DFT results

compound  functional  remark  BDE at 0 K [eV]
gas-phase dissociation Ru(allyl)I(CO)2 → Ru(allyl)I(CO) + CO  r²SCAN-D4//ωB97X-D3(BJ)  not checked against measurements  1.51